Formula, Space group, Case, measured, Theory, Result
InS, #12, -1% biaxial strain in the (001) plane, "unstrained InS (β, orthorhombic): smallest direct gap 2.58 eV", r2SCAN0, computed min. direct gap 3.156 eV
Cu2H, C2/m, -, -, PBE, computed energy band gap 0.00 eV